Simulation summary

tetragonal Li3PS4 (I-42m) was studied in PBEsol, where its harmonic average of the effective mass of holes over crystal directions equals 1.296 m0, its shear modulus (VRH average) equals 12.53 GPa, its E_VRH equals 33.57 GPa, its elastic stiffness c11 equals 50.72 GPa, its elastic stiffness c12 equals 25.04 GPa and its elastic stiffness c13 equals 30.88 GPa. In experiments on Li3PS4 (amorphous), the Young's modulus is 23 GPa (75Li2S-25P2S5 glass, approximate, ultrasonic velocities).
NaCoNi2O6 (C2/m) was studied in PBEsol (remark: doubtful), where its harmonic average of the effective mass of holes over crystal directions equals 6.388 m0.
orthorhombic BiGaO3 (Pmc2_1) was studied in PBEsol, where its harmonic average of the effective mass of holes over crystal directions equals 1.094 m0, its shear modulus (VRH average) equals 52.52 GPa, its E_VRH equals 134.3 GPa, its Poisson's ratio (Voigt–Reuss–Hill average) equals 0.278 and its longitudinal wave speed cL in a polycrystal equals 4.490 km s⁻¹.
Within vdW-DF-C09, SrBiSe2F (P4/nmm) is found to have a harmonic average of the effective mass of holes over crystal directions of 0.217 m0.
Within optB86b-vdW, CdZn4S2Se3 (R3m) is found to have a harmonic average of the effective mass of holes over crystal directions of 0.249 m0.
Within r²SCAN+D3(BJ), orthorhombic AtBr2Cl (Cmc2_1) (remark: doubtful: it relaxed to a cell whose proportions differ from the given one's by over 8%) is found to have a harmonic average of the effective mass of holes over crystal directions of 1.438 m0, a shear modulus (VRH average) of 5.18 GPa, an E_VRH of 13.74 GPa, a maximum zone-centre vibrational frequency of the computational cell of 286.4 cm-1 and a Poisson's ratio (Voigt–Reuss–Hill average) of 0.327.
Within LDA, rhombohedral CaIMgSb (R-3m) is found to have a harmonic average of the effective mass of holes over crystal directions of 0.404 m0.
tetragonal Cd2SeTe (P-4m2) was studied in PBEsol, where its harmonic average of the effective mass of holes over crystal directions equals 0.123 m0, its maximum zone-centre vibrational frequency of the computational cell equals 173.9 cm-1 and its energy of mixing ΔE_mix (reference states: CdSe and CdTe, both in space group F-43m) equals 13.64 meV per atom.
Within r2SCAN, monoclinic LaNa2S2Te2Y (P2/m) (remark: doubtful) is found to have a harmonic average of the effective mass of holes over crystal directions of 0.571 m0.
Within r2SCAN, BaAl2O4 (P21/m) (remark: doubtful) is found to have a harmonic average of the effective mass of holes over crystal directions of 2.118 m0.
Within r²SCAN+D3(BJ), a two-dimensional (2D) nanosheet of monoclinic Pt2S10Sn3 (C2/m) (layer count 2) is found to have a harmonic average of the effective mass of holes over crystal directions of 1.309 m0.
orthorhombic Cl2CrO2Tl (Pmm2) was studied in LDA+U (remark: doubtful), where its harmonic average of the effective mass of holes over crystal directions equals 2.615 m0.
Within LDA, orthorhombic AsSbSr3 (Pmmn) is found to have a harmonic average of the effective mass of holes over crystal directions of 0.841 m0.
Li4Sr4AsP3 (Pm) was studied in mTASK, where its harmonic average of the effective mass of holes over crystal directions equals 0.525 m0.
tetragonal Ac2BrILa4O8 (I4/mmm) was studied in r2SCAN, where its harmonic average of the effective mass of holes over crystal directions equals 1.760 m0 and its energy of mixing ΔE_mix (reference states: AcLa2O4I and AcLa2O4Br, both in space group P4/mmm) equals 0.793 meV per atom.
Within MS0, SrCa3Zr4O12 (Pm) (remark: doubtful) is found to have a harmonic average of the effective mass of holes over crystal directions of 2.869 m0.
Within HSE06, hexagonal BaO3Pt (P6_3mc) is found to have a harmonic average of the effective mass of holes over crystal directions of 2.486 m0.
Within PBEsol, monoclinic CoO4V (C2/m) (remark: doubtful) is found to have a harmonic average of the effective mass of holes over crystal directions of 0.704 m0.
Within r²SCAN+D4, MgCuP (F-43m) is found to have a harmonic average of the effective mass of holes over crystal directions of 0.271 m0.
monoclinic Al2GaPSb2 (Cm) was studied in r²SCAN+D3(BJ)-ATM, where its harmonic average of the effective mass of holes over crystal directions equals 0.207 m0.
Within TASK, tetragonal HgMg4SeTe4 (I-4) is found to have a harmonic average of the effective mass of holes over crystal directions of 0.654 m0.
orthorhombic CdMg3P3Rb (Pmm2) was studied in LDA (remark: doubtful), where its harmonic average of the effective mass of holes over crystal directions equals 0.798 m0.
Within r²SCAN+D3(BJ), triclinic Cl4N6SSe3V2 (P1) (remark: doubtful) is found to have a harmonic average of the effective mass of holes over crystal directions of 3.045 m0.
A sheet of ScSeCl (Pmmn) (3 layers) was studied in rVV10, where its harmonic average of the effective mass of holes over crystal directions equals 0.352 m0.